{"formula": "InGa2AlSbAs3", "sg": "Amm2, orthorhombic", "xc": "PET-MAD-S 1.6 (machine-learned potential)", "shear modulus (Hill average) [GPa]": 32.29, "Young's modulus (Hill average) [GPa]": 81.80, "highest zone-centre vibration of the computed cell [cm⁻¹]": 321.4, "energy of mixing from InGa2AlSb4 and InGa2AlAs4 in the Amm2 structure [meV/atom]": 37.15, "Poisson's ratio (Hill average)": 0.267, "Vickers hardness (empirical estimate) [GPa]": 4.876}
{"formula": "CdHg2Zn2Te5", "sg": "R3m, rhombohedral", "xc": "PET-OMat-S (machine-learned potential)", "shear modulus (Hill average) [GPa]": 15.39, "Young's modulus (Hill average) [GPa]": 40.45, "elastic constant C11 [GPa]": 59.68, "elastic constant C12 [GPa]": 25.39, "elastic constant C13 [GPa]": 22.18, "elastic constant C33 [GPa]": 67.78}
{"formula": "Cu2ZnSnSe2S2", "sg": "Pmn21", "xc": "PET-MAD-S 1.6+D3(BJ) (machine-learned potential)", "shear modulus (Hill average) [GPa]": 26.14, "Young's modulus (Hill average) [GPa]": 69.68, "highest zone-centre vibration of the computed cell [cm⁻¹]": 323.7, "energy of mixing from Cu2ZnSnS4 and Cu2ZnSnSe4 in the Pmn21 structure [meV/atom]": 6.734, "Poisson's ratio (Hill average)": 0.333, "longitudinal speed of sound in a polycrystal [km/s]": 4.458}
{"formula": "Cs4TlI5", "sg": "I4", "xc": "DFT-PBEsol", "shear modulus (Hill average) [GPa]": 4.45, "Young's modulus (Hill average) [GPa]": 11.66, "elastic constant C11 [GPa]": 23.46, "elastic constant C12 [GPa]": 6.31, "elastic constant C13 [GPa]": 2.82, "elastic constant C33 [GPa]": 21.85}
{"formula": "TiSnPtS6", "sg": "P3m1, trigonal", "xc": "rVV10", "shear modulus (Hill average) [GPa]": 25.36, "Young's modulus (Hill average) [GPa]": 63.82, "elastic constant C11 [GPa]": 142.5, "elastic constant C12 [GPa]": 40.27, "elastic constant C13 [GPa]": 19.68}
{"formula": "CsKAsF6", "sg": "P3m1", "xc": "SevenNet-0 (machine-learned potential)", "shear modulus (Hill average) [GPa]": 7.08, "Young's modulus (Hill average) [GPa]": 18.20, "elastic constant C11 [GPa]": 35.25, "elastic constant C12 [GPa]": 12.94, "elastic constant C13 [GPa]": 7.68, "elastic constant C33 [GPa]": 14.51}
{"formula": "B6P2AsSb3", "sg": "P3m1, trigonal", "xc": "PET-OMat-S (machine-learned potential)", "shear modulus (Hill average) [GPa]": 97.75, "Young's modulus (Hill average) [GPa]": 229.3, "elastic constant C11 [GPa]": 251.1, "elastic constant C12 [GPa]": 57.63, "elastic constant C13 [GPa]": 31.73, "elastic constant C33 [GPa]": 308.4}
{"formula": "RbYO2", "sg": "P63/mmc", "xc": "PET-OMat-S (machine-learned potential)", "shear modulus (Hill average) [GPa]": 44.21, "Young's modulus (Hill average) [GPa]": 111.4, "elastic constant C11 [GPa]": 176.2, "elastic constant C12 [GPa]": 50.37, "elastic constant C13 [GPa]": 27.98, "elastic constant C33 [GPa]": 139.2}
{"formula": "Al2PAs", "sg": "R3m", "xc": "GFN1-xTB (tight binding)", "shear modulus (Hill average) [GPa]": 33.58, "Young's modulus (Hill average) [GPa]": 86.63, "elastic constant C11 [GPa]": 122.0, "elastic constant C12 [GPa]": 47.34, "elastic constant C13 [GPa]": 38.04, "elastic constant C33 [GPa]": 127.5}
{"formula": "TiSiO4 (titanium orthosilicate)", "sg": "I-4m2, tetragonal", "xc": "DFT-PBEsol", "shear modulus (Hill average) [GPa]": 94.51, "Young's modulus (Hill average) [GPa]": 247.8, "elastic constant C11 [GPa]": 392.1, "elastic constant C12 [GPa]": 128.2, "elastic constant C13 [GPa]": 155.3}
{"formula": "GdSH", "sg": "P6_3/mmc, hexagonal", "xc": "PET-OMat-S (machine-learned potential)", "shear modulus (Hill average) [GPa]": 61.18, "Young's modulus (Hill average) [GPa]": 150.5, "elastic constant C11 [GPa]": 187.1, "elastic constant C12 [GPa]": 53.80, "elastic constant C13 [GPa]": 48.02, "elastic constant C33 [GPa]": 163.6}
{"formula": "YSc3S6", "sg": "Cm", "xc": "PET-OMAD-S+D3(BJ) (machine-learned potential)", "shear modulus (Hill average) [GPa]": 22.64, "Young's modulus (Hill average) [GPa]": 58.26, "highest zone-centre vibration of the computed cell [cm⁻¹]": 355.2, "energy of mixing from Sc2S3 and Y2S3 in the P-3m1 structure [meV/atom]": 14.23, "Poisson's ratio (Hill average)": 0.286}
{"formula": "CuAlSTe", "sg": "I2_12_12_1, orthorhombic", "xc": "DFT-PBEsol", "shear modulus (Hill average) [GPa]": 28.40, "Young's modulus (Hill average) [GPa]": 75.09, "Poisson's ratio (Hill average)": 0.322, "longitudinal speed of sound in a polycrystal [km/s]": 4.809, "transverse speed of sound in a polycrystal [km/s]": 2.463}
{"formula": "RhPt", "sg": "P4/nmm", "xc": "PET-OMAD-S (machine-learned potential)", "shear modulus (Hill average) [GPa]": 115.2, "Young's modulus (Hill average) [GPa]": 304.3, "elastic constant C11 [GPa]": 475.3, "elastic constant C12 [GPa]": 159.8, "elastic constant C13 [GPa]": 219.3, "elastic constant C33 [GPa]": 392.0}
{"formula": "In3Ga3S3Te2Se", "sg": "P31m, trigonal", "xc": "PET-OMat-S+D3(BJ) (machine-learned potential)", "shear modulus (Hill average) [GPa]": 14.79, "Young's modulus (Hill average) [GPa]": 37.89, "highest zone-centre vibration of the computed cell [cm⁻¹]": 271.5, "energy of mixing from InGaSSe and InGaSTe in the P3m1 structure [meV/atom]": -0.733, "Poisson's ratio (Hill average)": 0.281}
{"formula": "Zn5STe4", "sg": "I-4, tetragonal", "xc": "Stillinger-Weber (force field)", "shear modulus (Hill average) [GPa]": 26.68, "Young's modulus (Hill average) [GPa]": 70.97, "elastic constant C11 [GPa]": 104.4, "elastic constant C12 [GPa]": 53.78, "elastic constant C13 [GPa]": 54.38, "elastic constant C33 [GPa]": 94.25}
{"formula": "TiWRu2", "sg": "Cmcm, orthorhombic", "xc": "PET-OMat-S (machine-learned potential)", "shear modulus (Hill average) [GPa]": 86.88, "Young's modulus (Hill average) [GPa]": 233.2, "Poisson's ratio (Hill average)": 0.342, "longitudinal speed of sound in a polycrystal [km/s]": 5.462, "transverse speed of sound in a polycrystal [km/s]": 2.678, "elastic Debye temperature [K]": 364.2}
{"formula": "MnRhCoSi", "sg": "F-43m, cubic", "xc": "MACE-MPA-0 (machine-learned potential)", "shear modulus (Hill average) [GPa]": 69.15, "Young's modulus (Hill average) [GPa]": 186.6, "elastic constant C11 [GPa]": 256.9, "elastic constant C12 [GPa]": 181.2, "elastic constant C44 [GPa]": 103.5, "Poisson's ratio (Hill average)": 0.349}
{"formula": "SnHf2SiO8", "sg": "Immm, orthorhombic", "xc": "SevenNet-l3i5 (machine-learned potential)", "shear modulus (Hill average) [GPa]": 97.98, "Young's modulus (Hill average) [GPa]": 253.4, "Poisson's ratio (Hill average)": 0.293, "longitudinal speed of sound in a polycrystal [km/s]": 6.627, "transverse speed of sound in a polycrystal [km/s]": 3.584, "elastic Debye temperature [K]": 528.2}
{"formula": "WRuCoIr", "sg": "Pmmm, orthorhombic", "xc": "PET-OMat-S (machine-learned potential)", "shear modulus (Hill average) [GPa]": 169.1, "Young's modulus (Hill average) [GPa]": 425.5, "Poisson's ratio (Hill average)": 0.258, "longitudinal speed of sound in a polycrystal [km/s]": 5.638, "transverse speed of sound in a polycrystal [km/s]": 3.220, "elastic Debye temperature [K]": 445.8}
{"formula": "Pb6HfO8", "sg": "Fm-3m, cubic", "xc": "DFT-PBEsol", "shear modulus (Hill average) [GPa]": 44.05, "Young's modulus (Hill average) [GPa]": 114.5, "elastic constant C11 [GPa]": 166.3, "elastic constant C12 [GPa]": 60.06, "elastic constant C44 [GPa]": 38.88, "Poisson's ratio (Hill average)": 0.300}
{"formula": "In4GaAl3Sb8", "sg": "P-4m2, tetragonal", "xc": "PET-OMat-S (machine-learned potential)", "shear modulus (Hill average) [GPa]": 22.07, "Young's modulus (Hill average) [GPa]": 56.34, "elastic constant C11 [GPa]": 76.07, "elastic constant C12 [GPa]": 18.31, "elastic constant C13 [GPa]": 32.25, "elastic constant C33 [GPa]": 59.87}
{"formula": "Rb2Ag2SeTe", "sg": "P-6m2, hexagonal", "xc": "DFT-PBEsol", "shear modulus (Hill average) [GPa]": 15.80, "Young's modulus (Hill average) [GPa]": 40.13, "elastic constant C11 [GPa]": 75.00, "elastic constant C12 [GPa]": 37.39, "elastic constant C13 [GPa]": 11.83, "elastic constant C33 [GPa]": 29.58}
{"formula": "PbGeO4", "sg": "Pnc2, orthorhombic", "xc": "PET-MAD-S 1.6 (machine-learned potential)", "shear modulus (Hill average) [GPa]": 29.84, "Young's modulus (Hill average) [GPa]": 84.19, "Poisson's ratio (Hill average)": 0.411, "longitudinal speed of sound in a polycrystal [km/s]": 4.860, "transverse speed of sound in a polycrystal [km/s]": 1.891, "elastic Debye temperature [K]": 283.5}